Simulation summary

a nitrogen dangling bond with two Si neighbours and one Ga neighbour plus an added F atom, near the interface of Si$_{3}$N$_{4}$ grown on the polar faces of Al$_{0.25}$Ga$_{0.75}$N (1.4 Å into amorphous Si$_{3}$N$_{4}$ from interface 1 (metal-polar Al$_{0.25}$Ga$_{0.75}$N(0001)/Si$_{3}$N$_{4}$)) was studied in HISS (remark: one site in one model; a lower structure may be missing; the passivant doesn't stay bonded at the defect; the defect moves or rebonds away from this site; a nearby site is lower; a lower state of another sort isn't counted; the same calculation in HSE06 missed its lab check), where its ε(0/-1) − E$_{VBM}$, Al$_{0.25}$Ga$_{0.75}$N equals 1.35 eV. Within TASK, Ga_Si near the SiO$_{2}$/Al$_{0.25}$Ga$_{0.75}$N heterointerface on the polar faces (SiO$_{2}$/Al$_{0.25}$Ga$_{0.75}$N interface #2 (N-polar, (000$\bar{1}$)), 1.2 Å on the amorphous SiO$_{2}$ side, bonded to 1N+3O) (remark: one site in one model; a metastable level in HSE06; includes a wider rearrangement of the stack; involves a charge at which the stack's own anions bond to each other; the same calculation in HSE06 missed its lab check) is found to have an ε(+1/0) − E$_{VBM}$, Al$_{0.25}$Ga$_{0.75}$N of 1.22 eV. near-interfacial nitrogen vacancy in the Al$_{2}$O$_{3}$/Al$_{0.25}$Ga$_{0.75}$N(0001) system (depth 1.5 Å in Al$_{0.25}$Ga$_{0.75}$N from interface 1 (Ga-polar (0001) Al$_{0.25}$Ga$_{0.75}$N/Al$_{2}$O$_{3}$), site with 1 Al and 3 Ga neighbours) was studied in r²SCAN (remark: one site in one model; a metastable level in HSE06; the defect moves or rebonds away from this site; a lower state of another sort isn't counted; not converged with the cell's size; the same calculation in HSE06 missed its lab check), where its ε(+3/+2) − E$_{VBM}$, Al$_{0.25}$Ga$_{0.75}$N equals 1.00 eV.